DFT results

1. RbBeInCl4 (P21/m): r²SCAN+rVV10 hull distance 8 meV/atom, atomisation energy per atom 3.52 eV/atom, theoretical density 3.10 g/cm3
2. CaNi₂O₄ (No. 57): r²SCAN+U average Bader charge of Ca 1.57 e, average Bader charge of Ni 1.43 e, average Bader charge of O -1.11 e
3. SnSbSe3 (R3m): r²SCAN+rVV10 absorption cross section per unit volume of a small sphere in water from 400 to 700 nm 8.3 μm²/μm³, absorption cross section per unit volume of a small sphere in water from 700 to 1350 nm 4.5 μm²/μm³
4. GeSb₂Ti₈ (No. 12): r²SCAN electric field gradient Vzz at Ge 4.30 ×10²¹ V/m², η of the EFG at Ge 0.95, magnitude of e²qQ/h at the Ge site 20.4 MHz, highest nuclear quadrupole resonance frequency of germanium 3.13 MHz, electric field gradient Vzz at Sb -4.20 ×10²¹ V/m², η of the EFG at Sb 0.72
5. AgBiO₂ (No. 11): GW (G₀W₀@r²SCAN) quasiparticle weight at the valence band maximum 0.75, quasiparticle weight at the conduction band minimum 0.81
6. Y2Cu7 (R-3m): r²SCAN average Bader charge of Y 1.62 e, average Bader charge of Cu -0.46 e
7. CrCuS₄Ti (No. 10): r²SCAN number of electrons in occupied 3p states per S atom 4.7, occupied S 3p band center relative to the Fermi level -3.76 eV
8. AgCl₆Cs₂Ru (No. 164): r²SCAN+rVV10 Ag magnetic moment 0.04 μB, Ru magnetic moment 0.75 μB